Simulation summary

Vanadium replacing gallium in rhombohedral indium gallium zinc oxide in No. 160 (ordered model, q = +2, n_def = 1×10²⁰ cm⁻³, without phonon-carrier scattering) was studied in r2SCAN + T-matrix and Boltzmann transport (remark: this method missed its lab check on dopants that give free carriers; the real, disordered material conducts heat much less well), where its mean phonon-defect scattering rate at 1.5 THz (mass perturbation only) equals 0.039 ns⁻¹.